Calculated properties

At the GGA-PBE level, a (110)-oriented yttrium platinum antimonide surface (#216) (11.5 Å thick film) shows a γ_surf of 1.1 J m⁻². According to GGA-PBE, the (11-20) surface of BePdF6 (R-3) (9.6 Å film) has a γ_surf of 0.2 J m⁻². According to LDA+SOC, a (100)-oriented LaRhGe3 surface (#107) (8.8 Å thick film) (remark: doubtful: it includes the strain energy of another functional's geometry) has a γ_surf of 1.2 J m⁻². According to GGA-PBEsol, the (001) surface of tetragonal scheelite BiVO4 (I41/a) (5.8 Å film) has a γ_surf of 0.4 J m⁻². At the revPBE level, a (11-20)-oriented NiPt surface (#166) (8.0 Å thick film) shows a γ_surf of 2.1 J m⁻². At the GGA-PBE level, a (0001)-oriented tin dioxide surface (#154) (10.6 Å thick film) shows a γ_surf of 0.5 J m⁻². At the r²SCAN level, the (110) surface of TiNbRu2 (P4/mmm) (6.6 Å film) (remark: doubtful: it includes the strain energy of another functional's geometry) shows a γ_surf of 2.4 J m⁻². According to GGA-PBEsol, a (110)-oriented B2 ScAl surface (16.6 Å thick film) has a γ_surf of 1.5 J m⁻². At the PET-OMat-S (machine-learned potential) level, a (100)-oriented LaRh2As2 surface (#129) (4.3 Å thick film) shows a γ_surf of 0.9 J m⁻². According to CHGNet 0.3.0 (machine-learned potential), the (101) face of Ba-122 (Ba122) (3.8 Å thick film) has a γ_surf of 0.6 J m⁻². At the SCAN level, a (0001)-oriented WSn2 surface (#180) (12.5 Å thick film) (remark: doubtful: it includes the strain energy of another functional's geometry) shows a γ_surf of 0.9 J m⁻². At the revPBE level, a (100)-oriented ZrWTe8 surface (#89) (13.0 Å thick film) (remark: doubtful: it includes the strain energy of another functional's geometry) shows a γ_surf of 0.1 J m⁻². According to PBE+D3(BJ), the (100) face of low cristobalite (silica) (7.5 Å thick film) (remark: doubtful: it includes the strain energy of another functional's geometry) has a γ_surf of 0.6 J m⁻². When SiO2 (amorphous) is measured, the mean surface energy is 0.26 J/m² (siloxane (Si-O-Si) surface). At the GGA-PBE level, a (11-20)-oriented ScCuS2 surface (#156) (5.6 Å thick film) (remark: doubtful: it includes the strain energy of another functional's geometry) shows a γ_surf of 0.6 J m⁻². At the GGA-PBE level, a (010)-oriented TiGeSi surface (#15) (12.5 Å thick film) (remark: doubtful: it includes the strain energy of another functional's geometry) shows a γ_surf of 1.4 J m⁻². At the SevenNet-0 (machine-learned potential) level, a (11-20)-oriented rhombohedral lanthanum oxyfluoride surface (4.0 Å thick film) shows a γ_surf of 0.7 J m⁻². At the GGA-PBEsol level, the (100) surface of BAl2As2Sb (Imm2) (7.8 Å film) shows a γ_surf of 0.8 J m⁻². At the MEAM (force field) level, the (110) surface of PtNi3 (C2/m) (8.8 Å film) shows a γ_surf of 2.2 J m⁻². According to GGA-PBE, a (100)-oriented bismuth indate surface (#62) (12.2 Å thick film) has a γ_surf of 0.6 J m⁻². At the GGA-PBE level, a (010)-oriented Cd3ZnSe2Te2 surface (#8) (11.1 Å thick film) shows a γ_surf of 0.2 J m⁻². According to MACE-MPA-0 (machine-learned potential), the (010) surface of thenardite (Na2SO4) (Fddd) (9.5 Å film) has a γ_surf of 0.5 J m⁻². At the DFT-LDA level, a (110)-oriented CoAgAl2 surface (#123) (6.0 Å thick film) (remark: doubtful: it includes the strain energy of another functional's geometry) shows a γ_surf of 1.9 J m⁻². According to EAM (force field), a (110)-oriented TaTi surface (#221) (4.6 Å thick film) has a γ_surf of 1.6 J m⁻². At the WC level, a (100)-oriented AlB2N3 surface (#119) (4.1 Å thick film) (remark: doubtful: it includes the strain energy of another functional's geometry) shows a γ_surf of 2.9 J m⁻². According to WC, the (110) surface of YScN2 (P4/mmm) (9.5 Å film) (remark: doubtful: it includes the strain energy of another functional's geometry) has a γ_surf of 1.1 J m⁻². According to GGA-PBEsol, a (11-20)-oriented NiAs-type nickel(II) telluride surface (4.0 Å thick film) has a γ_surf of 0.5 J m⁻². According to MACE-MPA-0 (machine-learned potential), the (100) surface of MgHg2 (I4/mmm) (9.8 Å film) has a γ_surf of 0.4 J m⁻². According to MACE-MPA-0 (machine-learned potential), a (110)-oriented MnZn surface (#221) (10.4 Å thick film) has a γ_surf of 1.4 J m⁻². At the r²SCAN level, a (100)-oriented WTiO4 surface (#51) (7.9 Å thick film) shows a γ_surf of 1.0 J m⁻². At the optB88-vdW level, a (110)-oriented W2MoSi6 surface (#139) (9.1 Å thick film) (remark: doubtful: it includes the strain energy of another functional's geometry) shows a γ_surf of 2.3 J m⁻². According to GGA-PBEsol, the (11-20) surface of In2AsP (P3m1) (8.4 Å film) has a γ_surf of 0.5 J m⁻². At the GGA-PBE level, the (10-10) surface of wurtzite GaN (P63mc) (11.2 Å film) shows a γ_surf of 1.6 J m⁻².